With r2SCAN meta-GGA, we obtain for Ca2PF in Pmmn a ΔE(VB1–VB2) of 0.00 eV.